Relaxed structures from a DFT study of an N vacancy near the interface of Si3N4 on the polar faces of Al0.25Ga0.75N

They can include metastable forms and reference structures, such as a clean host or a free molecule. Learned potentials proposed many of the starting structures, and made any amorphous part.

A reaction's end (Al20Ga55H22N145Si50, charge +2), relaxed in r2SCAN:
292
Lattice="11.4786 0 0 -0.4415 11.4701 0 -0.3003 -0.2072 23.7841" pbc="T T T"
H 7.268 10.355 0.011
N 10.196 1.215 0.475
N 0.016 6.641 0.511
N 9.176 4.412 0.668
N 6.108 5.031 0.724
N 6.99 1.993 0.771
N 3.826 2.742 0.818
N 0.742 3.541 0.827
N 5.253 8.094 0.837
N 2.133 8.953 0.786
N 10.561 9.698 0.808
N 4.306 11.102 0.771
N 1.635 0.442 0.936
N 8.291 7.385 0.905
N 7.468 10.446 0.998
Ga 8.744 2.502 1.232
Ga 2.542 4.073 1.233
N 3.091 5.849 1.246
Al 0.39 1.679 1.346
Al 4.889 6.326 1.344
Ga 1.686 7.168 1.289
Ga 10.113 7.885 1.319
Al 9.246 10.985 1.305
Ga 6.537 0.295 1.419
Ga 3.36 0.894 1.423
Ga 5.706 3.206 1.379
Ga 10.928 4.895 1.387
Ga 7.851 5.582 1.431
Al 0.828 10.22 1.401
Ga 6.996 8.664 1.533
Ga 3.91 9.361 1.48
N 8.796 2.524 3.243
Al 3.085 5.94 3.17
N 9.228 10.945 3.225
N 0.359 1.764 3.262
N 5.668 3.335 3.336
N 10.961 4.86 3.299
N 4.89 6.37 3.284
N 1.704 7.166 3.318
N 10.101 7.85 3.28
N 0.862 10.093 3.311
N 6.526 0.218 3.365
N 3.491 0.961 3.369
N 7.824 5.555 3.353
N 6.946 8.628 3.441
N 3.894 9.322 3.403
N 2.592 4.107 3.527
Ga 1.685 0.453 3.926
Ga 10.088 1.24 3.945
Ga 7.012 2.018 3.931
Ga 10.544 9.659 3.927
Ga 3.978 2.699 4.008
Ga 0.711 3.502 3.98
Ga 9.186 4.295 3.953
Al 6.09 5.069 3.965
Ga -0.042 6.621 3.986
Ga 8.328 7.353 3.97
Al 5.221 8.094 4.012
Al 2.136 8.881 3.993
Ga 7.456 10.444 3.971
Ga 4.352 11.144 4.033
H 2.641 4.46 4.505
N 6.076 5.047 5.844
N 1.696 0.463 5.889
N 10.105 1.235 5.891
N 6.987 1.96 5.894
N 3.893 2.761 5.933
N 0.804 3.571 5.922
N 9.252 4.308 5.896
N -0.012 6.558 5.93
N 8.331 7.358 5.902
N 5.155 8.089 5.885
N 2.162 8.838 5.89
N 10.535 9.653 5.875
N 7.413 10.447 5.917
N 4.363 11.124 5.978
Al 6.546 0.211 6.538
Ga 8.763 2.501 6.522
Al 10.981 4.805 6.539
Ga 7.858 5.562 6.504
Ga 4.693 6.27 6.537
Ga 10.097 7.884 6.541
Ga 6.962 8.629 6.512
Al 3.892 9.358 6.536
Ga 3.451 0.96 6.585
Ga 0.392 1.742 6.578
Ga 5.678 3.258 6.55
Ga 2.608 4.093 6.619
Al 1.659 7.156 6.561
Ga 0.817 10.158 6.566
Ga 9.204 10.918 6.55
N 6.533 0.213 8.434
N 10.99 4.788 8.422
N 7.818 5.55 8.43
N 1.721 7.094 8.407
N 6.937 8.62 8.444
N 3.917 9.325 8.414
N 3.421 0.999 8.532
N 0.417 1.7 8.532
N 8.756 2.5 8.454
N 5.628 3.28 8.495
N 2.608 4 8.535
N 4.814 6.308 8.487
N 10.103 7.906 8.471
N 0.844 10.19 8.524
N 9.209 10.911 8.492
Ga 9.192 4.309 9.042
Ga 8.307 7.356 9.027
Al 5.217 8.088 9.043
Ga 10.082 1.231 9.123
Ga 6.981 1.993 9.107
Al 3.907 2.744 9.137
Al 6.104 5.026 9.068
Ga 3.021 5.815 9.137
Ga -0.056 6.596 9.056
Ga 2.156 8.869 9.144
Ga 7.424 10.405 9.094
Ga 4.311 11.13 9.083
Al 1.716 0.452 9.188
Ga 0.826 3.51 9.169
Ga 10.554 9.692 9.208
N 8.341 7.377 10.927
N 5.207 8.082 10.922
N 3.905 2.757 11.022
N 9.192 4.31 10.957
N 6.126 4.996 10.953
N -0.02 6.638 10.963
N 7.428 10.406 11.047
N 4.261 11.044 11.014
N 1.683 0.449 11.102
N 10.066 1.291 11.059
N 7.039 1.977 11.068
N 2.962 5.838 11.063
N 2.179 8.803 11.093
N 0.813 3.489 11.151
N 10.556 9.751 11.213
Ga 10.961 4.862 11.55
Ga 6.464 0.163 11.601
Al 8.785 2.575 11.592
Ga 7.858 5.617 11.597
Ga 4.785 6.269 11.577
Ga 10.094 7.899 11.617
Ga 6.981 8.593 11.574
Al 3.93 9.264 11.627
Ga 3.471 0.96 11.734
Al 0.347 1.697 11.675
Ga 5.672 3.223 11.654
Al 1.667 7.068 11.697
Ga 2.603 4.049 11.807
Ga 9.126 11.022 11.773
Ga 0.94 10.114 11.888
H 0.219 1.489 13.248
H 3.695 1.108 13.305
N 6.095 0.007 13.429
N 8.942 2.942 13.395
N 10.791 5.198 13.467
N 8.073 5.767 13.507
N 5.011 6.105 13.466
N 9.992 7.816 13.504
N 6.979 8.28 13.457
N 1.393 7.147 13.56
N 4.058 8.69 13.566
N 5.58 3.136 13.738
N 2.956 4.272 13.67
N 9.025 -0.01 13.805
N 1.574 9.828 13.819
H -0.018 4.531 13.888
Si 9.144 4.562 13.949
H 6.553 3.388 13.956
Si 8.395 7.413 14.015
H 4.261 9.623 13.963
Si -0.214 6.839 14.126
Si 5.49 7.615 14.054
Si 4.559 4.652 14.225
H 0.444 2.647 14.305
Si 2.382 8.34 14.326
H 9.325 10.965 14.359
Si 5.616 1.34 14.463
Si 6.961 11.175 14.489
Si 8.842 1.717 14.574
N 0.551 3.386 15.012
Si 2.174 3.892 15.13
Si 0.896 10.603 15.112
N 7.266 1.376 15.156
N 1.527 0.805 15.382
N 10.67 10.645 15.536
N 9.2 4.316 15.616
N 3.373 2.735 15.72
N 8.466 7.853 15.72
N 4.661 0.46 15.777
N 10.095 1.833 15.779
N 5.689 7.648 15.764
N 6.589 10.169 15.792
N -0.38 6.79 15.877
Si 10.616 3.454 16.036
N 4.716 4.832 15.956
N 2.807 8.044 16.015
Si -0.099 0.806 16.138
Si 3.026 1.172 16.147
H 9.041 5.111 16.221
N 1.954 5.248 16.256
Si 7.037 8.582 16.299
Si 4.545 3.34 16.847
Si 9.808 7.583 16.752
Si 4.372 7.926 16.754
N 1.285 10.023 16.754
Si 5.269 10.856 16.777
H 6.429 2.062 16.927
Si 0.503 5.748 17.008
Si 3.447 5.389 17.058
Si -0.366 10.194 17.153
N 4.247 9.572 17.396
N 11.077 4.207 17.479
Si 2.511 9.166 17.452
N 5.705 2.361 17.588
H 6.808 6.039 17.691
N 2.599 1.343 17.799
N 10.304 8.912 17.801
N -0.144 0.311 17.867
N 9.401 6.432 17.946
N 6.864 0.112 18.033
N 4.054 6.698 17.959
N 7.087 8.759 18.014
N 3.501 4.002 18.068
H 2.023 0.612 18.19
H 8.771 2.134 18.462
N 0.609 6.739 18.451
Si 7.928 5.988 18.643
Si 7.378 10.35 18.736
Si 2.663 2.73 18.789
Si 10.068 3.881 18.911
Si 5.935 1.264 19.002
N 9.639 2.2 18.991
N 8.358 4.423 19.192
Si 10.566 6.509 19.225
N 2.11 8.848 19.195
Si 10.357 0.677 19.27
N 8.979 10.663 19.374
Si 10.115 9.291 19.5
Si 6.499 8.119 19.569
Si 4.274 6.279 19.672
N 4.983 -0.063 19.814
N 1.283 3.024 19.821
Si 1.61 7.267 19.788
N 10.929 4.977 19.949
N 3.775 2.313 20.01
N 5.429 4.905 20.03
N 2.567 5.857 20.142
N 7.495 6.855 20.102
N 4.893 7.92 20.134
N 6.386 2.471 20.23
N 9.903 7.766 20.18
N 6.638 9.748 20.177
Si 7.109 4.033 20.272
N 2.14 0.312 20.372
Si 1.715 10.058 20.437
Si 1.133 4.656 20.457
N -0.028 9.88 20.469
Si 3.772 0.741 20.64
Si 4.887 3.371 20.595
Si 4.783 9.73 20.653
Si 1.124 1.591 20.897
N 10.985 0.933 21.001
H -0.388 10.692 20.983
Si 8.685 7.373 21.312
N 0.709 7.372 21.423
H 0.172 8.241 21.378
N 3.138 9.871 21.539
Si 7.262 10.083 21.769
N 8.367 0.275 22.02
N 7.353 4.308 22.018
N 0.791 4.835 22.197
N 9.537 6.023 22.21
N 8.202 8.734 22.191
H 7.56 0.824 22.341
N 4.077 0.939 22.328
N 4.501 3.658 22.264
N 5.534 10.138 22.27
Si 9.805 1.247 22.353
N 1.658 2.296 22.396
N 10.105 3.035 22.375
H 5.47 6.148 22.385
Si -0.182 6.243 22.457
Si 8.954 4.406 22.67
Si 5.784 4.749 22.745
Si 4.054 10.825 22.797
Si 3.426 2.406 22.855
Si 0.344 3.345 22.86
H 1.914 8.769 23.547
H 5.014 8.024 23.608
H 10.203 9.466 23.567
H 7.936 7.354 23.677

A reaction's end (Al20Ga55H22N145Si50, charge +2), relaxed in r2SCAN:
292
Lattice="11.4786 0 0 -0.4415 11.4701 0 -0.3003 -0.2072 23.7841" pbc="T T T"
H 7.31 10.342 0.015
N 10.205 1.195 0.475
N 0.021 6.619 0.453
N 9.186 4.401 0.668
N 6.118 5.018 0.722
Ga 1.842 7.068 0.687
N 2.169 8.933 0.736
N 7.003 1.982 0.768
N 3.849 2.705 0.797
N 0.736 3.512 0.809
N 5.275 8.085 0.839
N 10.581 9.682 0.817
N 4.315 11.086 0.772
N 8.322 7.373 0.913
N 1.65 0.412 0.953
N 7.487 10.434 1.004
Ga 8.754 2.488 1.24
N 3.099 5.83 1.206
Al 4.911 6.318 1.344
Ga 10.149 7.871 1.323
Al 9.263 10.975 1.317
Ga 6.551 0.285 1.418
Ga 3.378 0.886 1.435
Al 0.399 1.661 1.352
Ga 5.707 3.187 1.381
Ga 2.535 3.955 1.393
Ga 10.951 4.865 1.386
Ga 7.863 5.569 1.434
Al 0.844 10.19 1.417
Ga 7.021 8.652 1.539
Ga 3.939 9.351 1.498
Al 3.104 5.82 3.141
N 8.803 2.521 3.246
N 9.246 10.943 3.235
N 0.374 1.772 3.268
N 5.671 3.333 3.335
N 2.591 4.042 3.34
N 10.984 4.859 3.298
N 4.893 6.352 3.268
N 10.13 7.847 3.284
N 0.883 10.06 3.321
N 6.54 0.215 3.364
N 3.505 0.967 3.379
N 7.84 5.552 3.357
N 6.955 8.621 3.445
N 3.906 9.325 3.414
N 1.826 7.064 3.707
Ga 1.697 0.464 3.922
Ga 7.009 2.023 3.931
Ga 10.557 9.662 3.946
Ga 10.111 1.254 3.95
Ga 3.924 2.767 3.992
Ga 0.824 3.536 3.976
Ga 9.207 4.286 3.955
Al 6.1 5.061 3.964
Ga -0.085 6.596 4.031
Ga 8.334 7.348 3.975
Al 5.224 8.079 4.015
Ga 7.466 10.446 3.978
Ga 4.365 11.167 4.042
Al 2.174 8.926 4.06
H 2.115 6.747 4.653
N 6.077 5.066 5.844
N 1.698 0.488 5.888
N 10.112 1.254 5.896
N 6.991 1.973 5.895
N 3.892 2.792 5.923
N 0.818 3.608 5.919
N 9.258 4.323 5.899
N 8.329 7.373 5.905
N 5.146 8.101 5.888
N 2.158 8.888 5.95
N 10.538 9.67 5.89
N 7.416 10.458 5.922
N -0.034 6.586 5.975
N 4.368 11.143 5.986
Al 6.55 0.228 6.542
Ga 8.765 2.516 6.523
Ga 5.675 3.274 6.54
Ga 7.856 5.574 6.506
Ga 4.67 6.277 6.54
Ga 6.955 8.64 6.515
Ga 3.454 0.994 6.578
Ga 0.402 1.779 6.572
Ga 2.623 4.152 6.557
Al 10.984 4.818 6.553
Ga 10.078 7.91 6.567
Al 3.901 9.383 6.561
Ga 0.811 10.203 6.594
Ga 9.206 10.94 6.556
Al 1.612 7.228 6.652
N 6.535 0.23 8.437
N 10.987 4.806 8.435
N 7.818 5.567 8.433
N 6.934 8.636 8.449
N 3.919 9.346 8.435
N 3.42 1.021 8.529
N 0.418 1.724 8.531
N 8.755 2.517 8.456
N 5.629 3.298 8.489
N 2.609 4.03 8.508
N 4.813 6.328 8.494
N 1.709 7.125 8.468
N 10.096 7.93 8.493
N 0.839 10.216 8.548
N 9.209 10.93 8.498
Ga 9.19 4.323 9.047
Ga 8.299 7.371 9.037
Ga 10.085 1.252 9.124
Ga 6.979 2.012 9.105
Al 3.901 2.772 9.122
Al 6.102 5.043 9.066
Ga 3.021 5.825 9.142
Ga -0.074 6.611 9.082
Al 5.216 8.103 9.054
Ga 7.423 10.421 9.097
Ga 4.311 11.156 9.086
Al 1.716 0.481 9.195
Ga 0.837 3.534 9.161
Ga 2.157 8.904 9.173
Ga 10.549 9.715 9.225
N 8.337 7.391 10.938
N 5.205 8.098 10.933
N 3.901 2.776 11.014
N 9.188 4.323 10.963
N 6.124 5.011 10.953
N -0.028 6.652 10.983
N 4.258 11.063 11.017
N 1.685 0.469 11.112
N 10.065 1.307 11.061
N 7.036 1.991 11.068
N 0.813 3.505 11.149
N 2.96 5.853 11.069
N 2.178 8.823 11.114
N 7.428 10.419 11.05
N 10.553 9.768 11.229
Ga 6.464 0.178 11.599
Al 8.781 2.588 11.593
Ga 5.668 3.238 11.649
Ga 10.958 4.871 11.556
Ga 7.854 5.628 11.602
Ga 4.783 6.281 11.579
Ga 10.088 7.915 11.629
Ga 6.978 8.608 11.583
Al 3.931 9.283 11.639
Ga 3.475 0.982 11.73
Al 0.345 1.717 11.676
Al 1.664 7.082 11.703
Ga 2.6 4.064 11.805
Ga 9.123 11.039 11.778
Ga 0.938 10.133 11.901
H 0.212 1.506 13.249
H 3.727 1.135 13.307
N 6.09 0.004 13.425
N 8.936 2.948 13.399
N 10.786 5.202 13.474
N 8.069 5.773 13.512
N 5.005 6.11 13.468
N 9.988 7.823 13.514
N 6.975 8.286 13.464
N 1.39 7.153 13.567
N 4.055 8.696 13.576
N 5.575 3.143 13.734
N 2.951 4.274 13.671
N 9.019 -0.004 13.808
N 1.572 9.834 13.829
H -0.023 4.536 13.895
H 6.547 3.392 13.955
Si 9.139 4.567 13.953
Si 8.391 7.417 14.019
H 4.258 9.628 13.978
Si -0.218 6.843 14.13
Si 5.485 7.618 14.056
Si 4.555 4.654 14.222
H 0.434 2.647 14.304
Si 2.379 8.344 14.33
H 9.316 10.969 14.361
Si 5.598 1.339 14.45
Si 6.952 11.179 14.488
Si 8.83 1.722 14.577
N 0.544 3.385 15.014
Si 2.168 3.889 15.128
Si 0.886 10.602 15.12
N 7.252 1.379 15.152
N 1.514 0.804 15.383
N 10.66 10.641 15.543
N 9.195 4.319 15.62
N 3.366 2.731 15.716
N 8.461 7.856 15.724
N 4.651 0.454 15.771
N 10.084 1.832 15.784
N 5.684 7.646 15.767
N 6.581 10.17 15.79
N -0.385 6.79 15.881
Si 10.609 3.453 16.038
N 4.711 4.829 15.955
N 2.8 8.042 16.02
Si -0.111 0.803 16.142
Si 3.018 1.168 16.142
H 9.039 5.114 16.225
N 1.948 5.245 16.255
Si 7.03 8.584 16.296
Si 4.538 3.335 16.842
Si 9.802 7.583 16.754
Si 4.366 7.923 16.755
N 1.277 10.022 16.762
Si 5.262 10.855 16.774
H 6.42 2.054 16.921
Si 0.498 5.744 17.005
Si 3.443 5.384 17.055
Si -0.374 10.191 17.16
N 4.242 9.569 17.398
N 11.072 4.203 17.482
Si 2.506 9.165 17.452
N 5.696 2.353 17.583
H 6.803 6.025 17.676
N 2.594 1.334 17.794
N 10.301 8.906 17.811
N -0.152 0.307 17.872
N 9.392 6.428 17.943
N 6.859 0.108 18.032
N 4.048 6.693 17.959
N 7.08 8.758 18.01
N 3.494 3.996 18.064
H 2.018 0.604 18.185
H 8.764 2.128 18.471
N 0.603 6.734 18.451
Si 7.918 5.979 18.634
Si 7.373 10.347 18.736
Si 2.659 2.72 18.781
Si 10.062 3.874 18.913
Si 5.925 1.256 18.998
N 9.633 2.195 18.998
N 8.354 4.419 19.192
Si 10.557 6.504 19.217
N 2.105 8.84 19.198
Si 10.351 0.67 19.276
N 8.975 10.654 19.38
Si 10.111 9.283 19.51
Si 6.488 8.117 19.56
Si 4.274 6.27 19.668
N 4.974 -0.079 19.81
N 1.279 3.012 19.813
Si 1.609 7.258 19.779
N 10.928 4.976 19.948
N 3.775 2.303 19.997
N 5.427 4.896 20.021
N 2.563 5.85 20.141
N 7.481 6.851 20.087
N 4.885 7.913 20.132
N 6.38 2.46 20.224
N 9.902 7.752 20.188
N 6.632 9.742 20.174
Si 7.104 4.02 20.269
N 2.138 0.301 20.364
Si 1.134 4.64 20.446
Si 1.712 10.05 20.439
N -0.03 9.864 20.486
Si 3.769 0.735 20.633
Si 4.881 3.363 20.59
Si 4.776 9.721 20.653
Si 1.122 1.578 20.893
N 10.984 0.919 21.001
H -0.388 10.683 20.992
Si 8.661 7.361 21.301
N 0.707 7.353 21.445
H 0.195 8.24 21.418
N 3.127 9.853 21.551
Si 7.255 10.073 21.767
N 8.364 0.261 22.023
N 7.34 4.283 22.016
N 0.775 4.821 22.182
N 9.492 5.994 22.185
N 8.188 8.719 22.188
N 4.077 0.929 22.316
N 4.492 3.651 22.255
N 5.528 10.126 22.268
H 7.561 0.81 22.352
Si 9.804 1.232 22.357
N 1.661 2.283 22.386
N 10.098 3.019 22.367
H 5.466 6.133 22.382
Si -0.249 6.201 22.392
Si 8.938 4.372 22.67
Si 5.779 4.732 22.746
Si 4.055 10.821 22.798
Si 3.426 2.395 22.855
Si 0.349 3.326 22.86
H 1.987 8.961 23.524
H 5.04 8.032 23.612
H 10.227 9.458 23.575
H 7.964 7.344 23.685

A reaction's end (Al20Ga55H22N145Si50, charge +2), relaxed in r2SCAN:
292
Lattice="11.4786 0 0 -0.4415 11.4701 0 -0.3003 -0.2072 23.7841" pbc="T T T"
H 7.257 10.326 0.015
N 10.189 1.198 0.472
N 0.021 6.627 0.519
N 9.17 4.399 0.667
N 6.096 5.02 0.735
N 6.986 1.978 0.776
N 3.836 2.706 0.809
N 0.733 3.51 0.817
N 2.125 8.919 0.809
N 10.557 9.683 0.808
N 4.302 11.08 0.771
N 1.632 0.424 0.949
N 8.286 7.369 0.906
N 5.243 8.063 0.861
N 7.461 10.425 1
Ga 8.739 2.489 1.227
Al 0.385 1.669 1.348
N 3.081 5.807 1.278
Ga 1.713 7.113 1.312
Ga 10.113 7.866 1.305
Al 9.24 10.97 1.3
Ga 6.531 0.279 1.415
Ga 3.362 0.884 1.425
Ga 5.69 3.187 1.379
Ga 2.535 3.985 1.415
Ga 10.935 4.862 1.379
Ga 7.841 5.565 1.431
Al 4.848 6.295 1.382
Al 0.827 10.199 1.403
Ga 6.985 8.641 1.536
Ga 3.904 9.34 1.484
N 8.786 2.51 3.242
N 9.223 10.935 3.225
N 0.353 1.758 3.269
N 5.657 3.323 3.34
N 10.96 4.835 3.291
Al 3.055 5.826 3.26
N 4.871 6.345 3.324
N 10.087 7.846 3.272
N 0.858 10.075 3.318
N 6.521 0.203 3.367
N 3.491 0.952 3.377
N 2.568 4.02 3.386
N 7.823 5.542 3.358
N 1.705 7.13 3.368
N 6.935 8.613 3.448
N 3.889 9.312 3.413
Ga 1.681 0.449 3.903
Ga 10.091 1.24 3.932
Ga 6.995 2.012 3.914
Ga 9.194 4.277 3.937
Ga -0.069 6.598 3.948
Ga 10.539 9.65 3.914
Ga 3.91 2.749 3.98
Ga 0.799 3.52 3.961
Al 6.086 5.051 3.962
Ga 8.319 7.34 3.961
Al 5.208 8.074 4.013
Al 2.133 8.86 3.983
Ga 7.452 10.433 3.96
Ga 4.342 11.142 4.024
N 6.079 5.042 5.848
N 1.695 0.452 5.887
N 10.102 1.229 5.888
N 6.986 1.952 5.889
N 3.897 2.759 5.921
N 0.803 3.569 5.916
N 9.244 4.298 5.89
N -0.049 6.537 5.896
N 8.329 7.356 5.902
N 5.15 8.091 5.9
N 2.156 8.805 5.9
N 10.537 9.649 5.874
N 7.415 10.441 5.916
N 4.36 11.116 5.985
Al 1.684 7.036 6.368
Al 6.548 0.208 6.517
Ga 0.39 1.745 6.546
Ga 8.758 2.496 6.504
Ga 5.675 3.251 6.528
Ga 2.61 4.092 6.521
Al 10.972 4.792 6.511
Ga 7.86 5.558 6.489
Ga 4.693 6.263 6.512
Ga 10.101 7.879 6.518
Ga 6.961 8.627 6.502
Al 3.88 9.355 6.518
Ga 0.823 10.141 6.537
Ga 9.206 10.916 6.536
Ga 3.45 0.966 6.557
N 1.748 6.892 8.257
H 2.351 7.714 8.32
N 6.552 0.223 8.423
N 8.761 2.513 8.444
N 11 4.816 8.406
N 7.829 5.56 8.422
N 6.929 8.625 8.446
N 3.895 9.331 8.426
N 3.424 0.996 8.523
N 0.399 1.731 8.514
N 5.637 3.284 8.485
N 2.618 3.96 8.482
N 4.816 6.307 8.48
N 10.117 7.928 8.46
N 0.823 10.248 8.524
N 9.211 10.919 8.489
Ga 9.202 4.32 9.026
Ga -0.067 6.615 9.036
Ga 8.311 7.364 9.013
Ga 10.077 1.243 9.111
Ga 6.994 2.01 9.094
Al 3.918 2.74 9.111
Ga 0.832 3.531 9.137
Al 6.119 5.028 9.053
Ga 3.074 5.704 9.132
Al 5.217 8.082 9.053
Ga 7.431 10.407 9.088
Ga 4.356 11.183 9.07
Al 1.694 0.533 9.172
Ga 10.539 9.708 9.216
Ga 2.221 9.306 9.349
N 9.205 4.324 10.944
N 6.135 5.006 10.942
N 0.004 6.662 10.938
N 8.354 7.389 10.916
N 5.21 8.095 10.931
N 10.07 1.302 11.05
N 3.91 2.768 11.004
N 2.971 5.846 11.045
N 7.433 10.416 11.044
N 4.268 11.055 11.002
N 1.685 0.459 11.089
N 7.046 1.99 11.058
N 0.823 3.503 11.13
N 2.195 8.849 11.156
N 10.562 9.766 11.223
Ga 10.974 4.877 11.534
Ga 6.478 0.182 11.599
Al 8.793 2.59 11.581
Ga 5.677 3.234 11.645
Ga 7.869 5.627 11.588
Ga 4.797 6.275 11.575
Ga 10.102 7.909 11.614
Ga 6.995 8.6 11.573
Ga 3.473 0.977 11.723
Al 0.347 1.716 11.662
Al 1.68 7.074 11.69
Al 3.977 9.29 11.686
Ga 2.607 4.051 11.804
Ga 9.125 11.04 11.778
Ga 0.913 10.153 11.959
H 0.234 1.487 13.233
H 3.67 1.104 13.292
N 6.097 0.014 13.423
N 8.951 2.949 13.384
N 10.804 5.207 13.45
N 8.084 5.775 13.495
N 5.013 6.112 13.462
N 1.402 7.159 13.548
N 10.002 7.821 13.498
N 6.986 8.282 13.453
N 4.07 8.703 13.587
N 5.583 3.141 13.729
N 2.96 4.279 13.662
N 9.032 -0.006 13.8
N 1.575 9.836 13.837
H 6.556 3.394 13.945
H -0.008 4.537 13.874
Si 9.155 4.569 13.939
Si 8.404 7.418 14.014
H 4.272 9.624 14.012
Si -0.206 6.844 14.125
Si 5.502 7.615 14.061
Si 4.562 4.655 14.223
H 0.45 2.646 14.301
Si 2.386 8.342 14.337
H 9.33 10.97 14.358
Si 5.624 1.347 14.468
Si 6.965 11.179 14.487
Si 8.85 1.725 14.568
N 0.554 3.395 14.998
N 7.274 1.382 15.148
Si 2.177 3.897 15.125
Si 0.896 10.61 15.133
N 1.525 0.811 15.382
N 10.67 10.648 15.542
N 9.21 4.324 15.603
N 3.378 2.738 15.706
N 8.473 7.858 15.716
N 4.666 0.463 15.769
N 10.101 1.839 15.771
N 5.697 7.649 15.766
N 6.591 10.172 15.786
N 4.717 4.835 15.95
N -0.375 6.793 15.871
Si 10.623 3.46 16.03
N 2.808 8.045 16.016
Si -0.1 0.809 16.148
Si 3.028 1.178 16.144
H 9.043 5.113 16.215
N 1.956 5.254 16.246
Si 7.043 8.587 16.302
Si 4.545 3.343 16.844
Si 9.812 7.584 16.754
Si 4.376 7.927 16.757
N 1.286 10.024 16.762
Si 5.274 10.86 16.781
H 6.439 2.072 16.934
Si 0.506 5.749 17.008
Si 3.447 5.392 17.056
Si -0.367 10.197 17.163
N 4.249 9.574 17.389
N 11.081 4.207 17.472
Si 2.512 9.166 17.462
N 5.703 2.363 17.584
H 6.815 6.04 17.686
N 2.601 1.347 17.791
N 10.304 8.912 17.802
N -0.144 0.315 17.87
N 9.404 6.429 17.941
N 6.862 0.115 18.031
N 4.056 6.699 17.956
N 7.089 8.763 18.012
N 3.496 4.002 18.057
H 2.041 0.61 18.192
N 0.611 6.741 18.446
H 8.755 2.135 18.492
Si 7.931 5.987 18.643
Si 7.377 10.354 18.74
Si 2.668 2.729 18.789
Si 10.068 3.88 18.91
Si 5.925 1.266 19.007
N 9.643 2.201 18.985
N 8.36 4.422 19.19
Si 10.57 6.507 19.225
N 2.112 8.844 19.195
Si 10.358 0.679 19.279
N 8.981 10.664 19.37
Si 10.113 9.29 19.505
Si 6.503 8.118 19.571
Si 4.278 6.274 19.675
N 4.982 -0.071 19.808
N 1.292 3.021 19.819
Si 1.611 7.263 19.793
N 10.934 4.974 19.941
N 3.798 2.302 19.987
N 5.43 4.9 20.02
N 2.569 5.854 20.136
N 7.498 6.854 20.099
N 4.896 7.918 20.129
N 6.396 2.469 20.229
N 9.904 7.762 20.177
N 6.64 9.747 20.176
Si 7.112 4.035 20.277
N 2.143 0.309 20.361
Si 1.717 10.055 20.439
Si 1.134 4.649 20.462
N -0.026 9.878 20.466
Si 3.775 0.736 20.639
Si 4.892 3.367 20.599
Si 4.784 9.726 20.655
Si 1.127 1.586 20.898
N 10.987 0.928 20.999
H -0.385 10.693 20.979
Si 8.69 7.367 21.317
N 0.709 7.365 21.42
H 0.172 8.233 21.378
N 3.137 9.865 21.537
Si 7.262 10.082 21.772
N 8.366 0.273 22.014
N 7.35 4.31 22.02
N 0.789 4.827 22.191
N 9.54 6.018 22.21
N 8.204 8.733 22.186
H 7.558 0.823 22.331
N 4.077 0.934 22.321
N 4.5 3.651 22.26
N 5.533 10.135 22.268
Si 9.804 1.247 22.357
N 1.665 2.287 22.389
N 10.105 3.03 22.369
H 5.468 6.141 22.386
Si -0.176 6.233 22.468
Si 8.955 4.396 22.672
Si 5.776 4.743 22.759
Si 4.051 10.82 22.799
Si 3.424 2.401 22.866
Si 0.359 3.338 22.87
H 4.996 7.971 23.628
H 1.903 8.723 23.57
H 10.205 9.458 23.567
H 7.922 7.332 23.678
